Computed values

At the r²SCAN level, PdBe2 (I4/mmm) (no spin) shows a shear modulus of 73 GPa and a Young's modulus of 190 GPa.

According to r²SCAN, Ac2Ti2As2O3 (I4/mmm) has a shear modulus of 56.5 GPa and a Young's modulus of 141 GPa.